DFT results

1. MgCl₂ (101̄4), top Mg atom (originally bonded to 5 Cl) carrying 2 tfac (the surface has 2 Cl fewer; tfac = trifluoroacetylacetonate), periodic surface cell, 1.56 nm² in area: r2SCAN+rVV10 Bader net atomic charge (NAC) of Mg 1.76 e, total ligand charge from Bader analysis -1.83 e, displacement of the Mg atom away from the surface 0.32 angstrom, minimum bond length of the Mg atom to the surface 2.46 angstrom, no. of Mg-surface bonds left 3